PET-MAD-S 1.6 (machine-learned potential) gives trigonal FrRb₂Br₃ [P3̄m1] a volume of 45 Å³/atom.
WC predicts that tetragonal Au₅InSb [P4/mmm] (on the lattice of Pd5InSb) has a computed band gap of 0.0 eV.
DFT (LDA) predicts that rhombohedral TlO₃Cl [R3m] has a volume of 15 Å³/atom.
MACE-MPA-0 (machine-learned potential) predicts that tetragonal Mg₂TiGa [P4/mmm] has a shear modulus (Hill average) of 45.13 GPa, a Young's modulus (Hill average) of 110.4 GPa, an elastic constant C11 of 100.4 GPa, an elastic constant C12 of 57.18 GPa, an elastic constant C13 of 43.66 GPa and an elastic constant C33 of 108.9 GPa.
PET-OMat-S (machine-learned potential) gives half-Heusler HfRhAs [F-43m] a volume of 19 Å³/atom.
DFT-r2SCAN predicts that VMn3Sn2C2 [P3m1] (remark: without LO-TO splitting) has a top optical phonon of 616 cm-1.
DFT-HSE06 gives Y6AlGaSe4 [C2/m] (+1.5% biaxial strain in the (001) plane, other dimensions held) a density of states within about 0.4 eV of the Fermi level of 0.197 states/eV per atom, an energy relative to the unstrained cell of 5.416 meV/atom and a mean in-plane stress, positive in tension of 2.266 GPa.
DFT-r2SCAN predicts that rhombohedral MgGeO₃ [R32] has a density of 5.015 g/cm³, a mean distance to the nearest neighbour of 1.924 Å, a lattice constant a of 4.992 Å, a lattice constant c of 13.34 Å and a mean distance from the Ge site to its 6 nearest neighbours of 1.918 Å. In experiments on MgGeO3 (ilmenite, R-3), the density is 4.97 g/cm³.